Computed values

With r²SCAN on HSE06 geometries, we obtain for Fe on Si's site in α-quartz SiO2 (space group P3221) (charge -2, spin 2, about C2 symmetry, nucleus: O with 1 Si at 1.56 Å and 1 Fe at 1.95 Å, 1.95 Å from the atom with the most spin, mean of 2 alike) a ¹⁷O quadrupole coupling constant of -2.38 MHz and a spin-up minus spin-down electron count in the atom's Voronoi cell of 0.073 electrons.
Calculations on the Va_Al–C_Al center in α-Al₂O₃ (space group R3̄c) (charge +3, spin 5/2, about C1 symmetry, nucleus: O with 4 Al at 1.86 to 2.07 Å, 2.46 Å from the atom with the most spin) with r²SCAN on HSE06 geometries yield a ¹⁷O quadrupole coupling constant of -1.14 MHz and a spin-up minus spin-down electron count in the atom's Voronoi cell of 0.181 electrons.
With r²SCAN on HSE06 geometries, we obtain for the Va_O–Si_Hf center in monoclinic HfO₂ (space group P2₁/c) (charge -1, spin 1/2, on the O site with 3 Hf at a mean 2.08 Å, about C1 symmetry, nucleus: O with 1 Si at 1.70 Å and 2 Hf at 2.08 to 2.19 Å, 1.7 Å from the atom with the most spin) a ¹⁷O quadrupole coupling constant of -2.94 MHz and a spin-up minus spin-down electron count in the atom's Voronoi cell of 0.041 electrons.